Calculated properties

Fe2N in P-1 | r2SCAN | net magnetization: 1.05 μ_B/atom; vs lab value: Fe2N (ζ, Pbcn): saturation moment per atom = 0.033 μB (0 K)
Pd2SbAs2P in P2/c | r2SCAN | net magnetization: 0.00 μ_B/atom